{"formula": "monoclinic HfO2", "sg": "P21/c, no. 14", "case": "F-for-O substitution neighboring an In-for-Hf substitution, O site type: 3 × Hf at mean 2.08 Å, spin polarization 1 μB at q = -1 and 0 μB at q = -2", "xc": "HISS", "remark": "one charge is never the lowest (negative U); it has rearranged away from the named sites; one vibration describes it poorly; the host also self-traps holes; such values missed their lab check", "emission linewidth at 0 K for hole capture by the -2 charge state [eV]": 0.46}